First-principles data

According to r2SCAN, Hf$_2$Na$_2$Sb$_2$O (space group #139) has a ΔH$_f$ of -1.27 eV atom⁻¹.

According to r2SCAN, Sr2AgInAsPH2 (space group R3m) has a ΔH$_f$ of -0.64 eV atom⁻¹.

According to r²SCAN+rVV10, Bi$_5$Sn$_2$In$_5$ (space group #12) has a ΔH$_f$ of 0.09 eV atom⁻¹.

According to r2SCAN, TiUPa (space group #12) has a ΔH$_f$ of -0.04 eV atom⁻¹.